We ran DFT-r2SCAN on NaCN [Imm2] and found that its magnetic moment is 0.00 μB per atom.

We ran r²SCAN+U on FeVO4 [P-43m] and found that its magnetic moment is 0.00 μB per atom.

We ran DFT-r2SCAN on MnCoSi [P-62m] and found that its magnetic moment is 1.42 μB per atom.

We ran DFT-PBE on RbCrF3 [I4/mcm] and found that its magnetic moment is 0.00 μB per atom.

We ran DFT-r2SCAN on Li2PbMgO4 [I-4m2] and found that its magnetic moment is 0.00 μB per atom.

When Cs2MnCl6 [Fm-3m] is calculated with DFT-PBE, the magnetic moment is 0.00 μB per atom.

When KCo2Ge2 [I4/mmm] is calculated with DFT-r2SCAN, the magnetic moment is 0.00 μB per atom.

When CuCo2O4 [R3m] is calculated with DFT-r2SCAN, the magnetic moment is 0.00 μB per atom.

We ran DFT-r2SCAN on BaTaSe3 [P6_3/mmc] and found that its magnetic moment is 0.00 μB per atom.

We ran r²SCAN+rVV10 on MnWO4 [C2/m] and found that its magnetic moment is 0.00 μB per atom.

When Cs4HfTe4 [P-43m] is calculated with DFT-PBE, the magnetic moment is 0.00 μB per atom.

When PtSiS [Pca21] is calculated with r²SCAN+rVV10, the magnetic moment is 0.00 μB per atom.